DFT results

amorphous Ba0.7La0.3O1.15 on GaN by r2SCAN with hybrid band edges (remark: a learned potential made the glass) -> valence-edge offset (hole barrier) -0.196 eV